First-principles data

1. YAl15N16 [Pmm2], Be on the Al site: the study of a defect (r2SCAN, against HSE06's band edges) dopant's formation energy in mid-gap 1.43 eV
2. Ba4Sr4Ca4H5F19 [P3m1], Na on the Ca site: the study of a defect (r2SCAN, against HSE06's band edges) dopant's formation energy in mid-gap 1.23 eV
3. Mg3ZnTe4 [P-43m], Li on the Mg site: the study of a defect (r2SCAN+rVV10, against HSE06's band edges, with one trapped carrier's self-interaction removed) dopant's formation energy in mid-gap 0.17 eV
4. PbSe2O5 [P21/c], As on the Se site: the study of a defect (r2SCAN+rVV10, against HSE06's band edges, with one trapped carrier's self-interaction removed) dopant's formation energy in mid-gap 0.49 eV
5. GeS2 [I-42d], Ga on the Ge site: the study of a defect (r2SCAN, against HSE06's band edges, with one trapped carrier's self-interaction removed) dopant's formation energy in mid-gap 0.13 eV
6. Mg2ZnTe3 [Pnnm], Li on Mg's site: the study of a defect (r2SCAN+rVV10, against HSE06's band edges, with one trapped carrier's self-interaction removed) dopant's formation energy in mid-gap 0.02 eV
7. Be3Rh2I12 [P622], Li on the Be site: the study of a defect (r2SCAN+rVV10, against HSE06's band edges, with one trapped carrier's self-interaction removed) dopant's formation energy in mid-gap 0.90 eV
8. AgAlO2 [Pna21], Be on Al's site: the study of a defect (r2SCAN+rVV10, against HSE06's band edges) dopant's formation energy in mid-gap 1.21 eV
9. LaAsN2 [P21/c], Ge on the As site: the study of a defect (r2SCAN, against HSE06's band edges, with one trapped carrier's self-interaction removed) dopant's formation energy in mid-gap 0.68 eV
10. WB6O12 [R-3], Be on the B site: the study of a defect (r2SCAN+rVV10, against HSE06's band edges) dopant's formation energy in mid-gap 1.86 eV
11. Pr6Dy9H4O15F11 [Cm], Ca on the Dy site: the study of a defect (r2SCAN, against HSE06's band edges) dopant's formation energy in mid-gap 1.18 eV
12. lambda-Ta2O5, Zr on the Ta site: the study of a defect (r2SCAN, against HSE06's band edges, with one trapped carrier's self-interaction removed) dopant's formation energy in mid-gap 0.35 eV
13. K2Zn6O7 [P42/mnm], Li on Zn's site: the study of a defect (r2SCAN+rVV10, against HSE06's band edges, with one trapped carrier's self-interaction removed) dopant's formation energy in mid-gap 0.30 eV
14. CuZn2AlTe4 [I-42m], Li on the Zn site: the study of a defect (r2SCAN+rVV10, against HSE06's band edges) dopant's formation energy in mid-gap -0.27 eV
15. CsAlAs2Se5 [P1], Ge on the As site: the study of a defect (r2SCAN, against HSE06's band edges, with one trapped carrier's self-interaction removed) dopant's formation energy in mid-gap 0.80 eV
16. PbZn2GeO6 [R3], Li on Zn's site: the study of a defect (r2SCAN, against HSE06's band edges) dopant's formation energy in mid-gap 0.94 eV